Simulation summary

PET-MAD-S 1.6+D3(BJ) (machine-learned potential) run on AgYF4 (P4/mmm) (remark: without LO-TO splitting) finished: top optical phonon = 419 cm-1
HSE06+D3(BJ) run on Ge2SSe3 (Cm) finished: calculated smallest direct gap = 2.267 eV
rMS-RPBEl run on NiCo2Ir12 (I4/m), +1.6% biaxial strain parallel to (001) finished: density of states within about 0.4 eV of the Fermi level = 1.020 states/eV per atom, spin polarisation near the Fermi level = -0.43 %, largest spin moment on one atom = 1.699 μB
TM run on double perovskite RuLa2LiO6 finished: onset of strong absorption (10 per μm) = 2.004 eV, reflectance at 589 nm = 31.42 %, refractive index at 589 nm = 3.359, extinction coefficient at 589 nm = 0.768, refractive index at 193 nm = 2.290, extinction coefficient at 193 nm = 1.337
r2SCAN run on PbInScCl6 (P312), +1% uniaxial deformation along [0001] finished: volume = 31.9 Å³/atom
PET-OMat-S (machine-learned potential) run on WTl2Br6 (Fm-3m) finished: volume = 33.1 Å³/atom
GW (G0W0 from r²SCAN) run on ZnBeSeTe (R3m) finished: calculated smallest direct gap = 2.893 eV
vdW-DF-cx run on wurtzite magnesium sulphide, wurtzite-type initial configuration finished: calculated band gap = 3.44 eV